Computed values

Q: What does DFT (r2SCAN) give for the (100) face of tantalum titanium silicide TaTi2Si3 in P2/m, no. 10 (5.6-Å-thick slab)?
A: The surface energy is 1.76 J/m².

Task: estimate the HSE12s+SOC result for the (110) face of ordered IrIn0.5Ga0.5 in P4/mmm, no. 123 (12.6-Å-thick slab) (remark: doubtful: it includes the strain energy of another functional's geometry).
Answer: surface energy 1.80 J/m²

Q: What does PET-OMat-S (machine-learned potential) give for the (100) face of cesium rubidium thallium antimonide CsRbTlSb in Imm2, no. 44 (6.9-Å-thick slab)?
A: The surface energy is 0.20 J/m².

Q: What does EAM (force field) give for the (100) face of intermetallic Co2Pt2Cu3 in C2/m, no. 12 (10.2-Å-thick slab)?
A: The surface energy is 2.99 J/m².